PBE predicts that a (112̄0) slab of GaAlNP (R3m, rhombohedral) (5.3 Å thick film) has an electron affinity of 4.61 eV.
PBEsol predicts that a (110) slab of Heusler LiAg₂Sn (9.3 Å thick film) has a mean distance to the closest neighbouring atom of 2.774 Å, a slab thickness between the outermost nuclei of 7.703 Å and a minimum nearest-neighbour distance of 2.754 Å.
r2SCAN predicts that a (001) slab of clinocervantite (SbO₂) (11.7 Å thick film) has a work function φ of 6.62 eV.
HSE06@PBE predicts that a sheet of BiSb3Se4Te2 (Pm) (1 layer) has an ionisation energy of 5.79 eV.
r2SCAN predicts that a (101̄0) slab of CoNi₂Al₃ (P3̄m1, trigonal) (10.5 Å thick film) (remark: doubtful: it includes the strain energy of another functional's geometry) has a surface formation energy of 2.25 J m-2.
MACE-MPA-0+D3(BJ) (machine-learned potential) gives Cd₃Hg₂S₄Se (R3m, rhombohedral) an incompressibility of 54 GPa.
PBEsol gives Ti replacing Cr in Z phase (NbCrN) (substitution level 1/8) (remark: doubtful: it includes the strain energy of another functional's geometry) a substitutional energy of -0.63 eV.
HSE06 predicts that a sheet of WMoTe4 (Cm) (4 layers) (remark: doubtful) has an electron affinity of 3.82 eV.
HSE06@PBE gives a (112̄0) slab of LaYO₃ (P3m1, trigonal) (3.8 Å thick film) an electron affinity of 1.28 eV.
r2SCAN predicts that cubic Laves phase Pt₂Y (remark: doubtful) has a near-Fermi-level density of states (DOS, window half-width ≈ 0.4 eV) of 0.553 states/eV per atom.
optB86b-vdW gives a sheet of Si4H an ionisation energy of 4.94 eV.
r2SCAN gives a (001) slab of monoclinic Ag₂Te (11.4 Å thick film) a surface formation energy of 0.42 J m-2.